Within HISS, the (110) surface of ScHfRhCo in F-43m (8.9 Å film) (remark: doubtful: it includes the strain energy of another functional's geometry) is found to have a surface energy of 1.99 J m⁻².
the Ni₂Cu(001) surface in I4₁/amd, tetragonal (film thickness 15.7 Å) was studied in PBEsol, where its surface energy equals 2.25 J m⁻².